A Zn atom (bonded to 4 O and 1 H; to 4 O without the defect; 2.09 Å from the defect) at an O vacancy with one H 2.3 Å away (charge -1; as H on metal; the missing O was bonded to 1 In and 3 Zn; the metals nearest to the vacant site are In at 1.5 Å, Zn at 1.7 Å, Zn at 1.9 Å, Zn at 2.4 Å and Zn at 3.4 Å) in amorphous oxide of In and Zn in the atomic ratio 1:1 was studied in r2SCAN (remark: such values missed their lab check; a learned potential made the glass; it may ionize in a larger cell; metals trap two of the electrons, and in HSE06 such forms are almost never as stable as charge +1), where its nuclear quadrupole coupling constant C_Q of ⁶⁷Zn equals 17.4 MHz and its asymmetry parameter η of the electric field gradient tensor equals 0.79.
Within LAK on r2SCAN geometries, a Zn atom (bonded to 4 O at 1.96 to 2.08 Å) in amorphous Ga-Zn oxide (Ga:Zn = 1:2) (defect-free, quenched sample 4) (remark: such values missed their lab check; a learned potential made the glass; the sign means little, as η is near 1) is found to have a nuclear quadrupole coupling constant C_Q of ⁶⁷Zn of -23.1 MHz.
A Zn atom (bonded to 5 O; to 4 O without the defect; 3.79 Å from the defect) at interstitial H (charge +1; as a hydroxyl; nearest metals Zn at 2.4 Å, In at 2.6 Å, In at 2.7 Å, In at 2.7 Å and Zn at 3.0 Å) in amorphous In-Zn oxide (In:Zn = 2:1) was studied in r2SCAN (remark: such values missed their lab check; a learned potential made the glass; includes a lasting rearrangement of the glass), where its nuclear quadrupole coupling constant C_Q of ⁶⁷Zn equals 19.7 MHz and its asymmetry parameter η of the electric field gradient tensor equals 0.47.
A Zn atom (bonded to 4 O; 3.98 Å from the defect) at interstitial H (charge +1; as a hydroxyl; nearest metals Ga at 2.4 Å, Ga at 2.5 Å, Zn at 2.6 Å, Zn at 2.7 Å and Ga at 2.9 Å) in non-crystalline In–Ga–Zn oxide with [In]:[Ga]:[Zn] = 1:3:6 was studied in HSE06 on r2SCAN geometries (remark: such values missed their lab check; a learned potential made the glass), where its nuclear quadrupole coupling constant C_Q of ⁶⁷Zn equals 27.7 MHz.